Computed values

H-substituted InGaZnO4 (R3m, 2.78% of the O sublattice, 1.4×10²¹ cm⁻³), crystal with Ga and Zn in separate layers, periodic array of neutral dopants, site beside 1 Ga and 3 Zn, at the undoped r2SCAN lattice, second-lowest competing form, moved to the site beside 1 Ga and 3 In, site symmetry m
functional: r²SCAN
remark: not checked against measurements
energy relative to the preferred form with site symmetry m: 0.48 eV
average H nearest-neighbor distance: 2.212 Å
distance from H to its closest neighboring atom: 2.106 Å
maximum nearest-neighbour distance of H: 2.455 Å
H off-center displacement: 0.20 Å

InGaZnO4 (R3m) with W on 25% of the Zn sites (3.1×10²¹ cm⁻³), crystal with Ga and Zn in separate layers, periodic array of neutral dopants, at the undoped r2SCAN lattice, a competing form, site symmetry 3m
functional: r²SCAN
remark: not checked against measurements
energy relative to the preferred form with site symmetry m: 0.22 eV
average W nearest-neighbor distance: 2.027 Å
distance from W to its closest neighboring atom: 1.971 Å
maximum nearest-neighbour distance of W: 2.191 Å
W off-center displacement: 0.12 Å
net magnetic moment per dopant: 2.43 μB

Te-substituted 4H-SiC (P63mc, 2.78% of Si atoms replaced, dopant density 1.3×10²¹ cm⁻³), periodic array of neutral dopants, site beside 4 C (quasi-cubic), at the undoped r2SCAN lattice, second-lowest competing form, moved to the site beside 4 C (hexagonal), site symmetry m
functional: r²SCAN
remark: not checked against measurements
energy relative to the preferred form with site symmetry m: 0.12 eV
average Te nearest-neighbor distance: 2.128 Å
distance from Te to its closest neighboring atom: 2.077 Å
maximum nearest-neighbour distance of Te: 2.262 Å
Te off-center displacement: 0.39 Å

N-doped 4H-SiC (P6₃mc, 1.56% of Si sites substituted, 7.6×10²⁰ cm⁻³), periodic array of neutral dopants, site beside 4 C (quasi-cubic), at the undoped r2SCAN lattice, second-lowest competing form, moved to the site beside 4 C (hexagonal), site symmetry 3m
functional: r²SCAN
remark: not checked against measurements
energy relative to the preferred form with site symmetry m: 0.05 eV
average N nearest-neighbor distance: 1.807 Å
distance from N to its closest neighboring atom: 1.603 Å
maximum nearest-neighbour distance of N: 2.418 Å
N off-center displacement: 0.34 Å
net magnetic moment per dopant: 1 μB

monoclinic Ga2O3 (β phase, C2/m) with a substitutional Sb density of 9.5×10²⁰/cm³ (2.5% of the Ga lattice sites), periodic array of neutral dopants, site beside 6 O, at the undoped r2SCAN lattice, a competing form, moved to the site beside 4 O, site symmetry 1
functional: r²SCAN
remark: not checked against measurements
energy relative to the preferred form with site symmetry m: 0.32 eV
average Sb nearest-neighbor distance: 2.040 Å
distance from Sb to its closest neighboring atom: 1.994 Å
maximum nearest-neighbour distance of Sb: 2.098 Å
Sb off-center displacement: 0.35 Å

SnO2 (P42/mnm) with S on 3.12% of the O sites (1.7×10²¹ cm⁻³), periodic array of neutral dopants, at the undoped r2SCAN lattice, a competing form, site symmetry mm2
functional: r²SCAN
remark: not checked against measurements
energy relative to the preferred form with site symmetry m: 0.08 eV
average S nearest-neighbor distance: 2.302 Å
distance from S to its closest neighboring atom: 2.291 Å
maximum nearest-neighbour distance of S: 2.308 Å
S off-center displacement: 0.07 Å

β-Ga2O3 (space group C2/m) doped with 3.2×10²¹ cm⁻³ W (8.33% substitution on the Ga sublattice), periodic array of neutral dopants, site beside 6 O, at the undoped r2SCAN lattice, a competing form, site symmetry m
functional: r²SCAN
remark: not checked against measurements
energy relative to the preferred form with site symmetry m: 0.47 eV
average W nearest-neighbor distance: 2.077 Å
distance from W to its closest neighboring atom: 2.027 Å
maximum nearest-neighbour distance of W: 2.126 Å
W off-center displacement: 0.01 Å
net magnetic moment per dopant: 1.25 μB